Simulation summary

We ran r²SCAN+rVV10 on the band of the bend of OH bonded to Si (mixed with the Si-O stretch of OH bonded to Si; the higher in wavenumber of 2 such; one mode per cell) at the reacting site before the step O-SiH2I* + H2O → O-SiH2(OH)* + HI (earlier: SiH2I2 binds at O-H and loses I as HI) on α-cristobalite SiO2(101) with 4.9 single silanols per nm² (1.6 nm² cell) (remark: such values missed their lab check in r2SCAN+rVV10) and found that its harmonic wavenumber is 908 cm-1.